Task: estimate the DFT (PBEsol) result for tetragonal CdLaAsO (P4/nmm, tetragonal) (remark: doubtful).
Answer: mean electronic dielectric constant ε∞ 10.71 and long-wavelength refractive index n∞ averaged over polarisation directions 3.272

Q: What does AM05 give for CrPt4 (I4/m) (remark: not the ground state)?
A: The magnetic moment is 0.5 Bohr magnetons per atom.

Task: estimate the HSE06 hybrid DFT result for chalcopyrite AlCuTe2.
Answer: atomic volume 28 Å^3/atom

Task: estimate the PET-OMAD-S (machine-learned potential) result for Cd3Pt4Ga (I4/mmm).
Answer: Voigt–Reuss–Hill shear modulus 49.67 GPa, Hill Young's modulus EH 135.2 GPa, single-crystal elastic constant C11 207.1 GPa, single-crystal elastic constant C12 137.0 GPa, single-crystal elastic constant C13 140.8 GPa and single-crystal elastic constant C33 214.0 GPa

Q: What does rVV10 give for monoclinic In4Se5S (Cm, monoclinic) (ε = +2.4% along [010], all other strain components zero)?
A: The E(ε) − E(0) is 3.893 meV/atom and the uniaxial stress σ (positive in tension) is 1.901 GPa.

Q: What does HSE06 hybrid DFT give for orthorhombic AuK2As (Cmcm, orthorhombic)?
A: The bulk modulus K is 21 GPa.

Q: What does N12 give for orthorhombic AlNb2 (Fmmm, orthorhombic)?
A: The atomic volume is 17 Å^3/atom.

Q: What does r2SCAN meta-GGA give for NbV2Si6 (C222)?
A: The room-temperature resistivity is 42 uOhm cm.

Task: estimate the WC result for AlGa2Ge (P4/mmm) (remark: doubtful).
Answer: average Fermi velocity 11.26 10⁵ m/s

Q: What does HSE12s give for HgSbP (Cm) (+0.8% uniaxial strain along [010])?
A: The electronic density of states near the Fermi level (within about 0.2 eV) is 0.080 states/eV per atom.

Task: estimate the r²SCAN+D3(BJ)-ATM result for orthorhombic InB6P7 (Imm2, orthorhombic).
Answer: E_f -0.3 eV atom⁻¹

Task: estimate the DFT (PBEsol) result for monoclinic AlBiS3 (P2_1/m, monoclinic).
Answer: computed electronic band gap 1.4 eV

Q: What does DFT (PBEsol) give for ZrCoAs (F-43m) (+2.4% biaxial strain in the (001) plane)?
A: The E(ε) − E(0) is 17.83 meV/atom and the half-trace of the in-plane stress tensor (compression negative) is 7.239 GPa.

Task: estimate the HSE06 hybrid DFT result for orthorhombic TiAgCuFr2Se4 (C222, orthorhombic) (keeping the Fr2CuAgTiTe4 lattice).
Answer: mean nearest-neighbour (NN) spacing 2.811 angstrom and average Se-site bond length (3 nearest neighbors) 2.594 angstrom

Task: estimate the DFT (PBEsol) result for cubic BiAlBa2O6 (Fm-3m, cubic) (remark: doubtful: two programs disagree under PBEsol).
Answer: lowest optical-branch frequency at the BZ center (negative for an imaginary mode) 84.14 cm^-1

Task: estimate the MACE-MPA-0 (machine-learned potential) result for Mg4ZnCdSe6 (C2/m).
Answer: E_f -1.0 eV atom⁻¹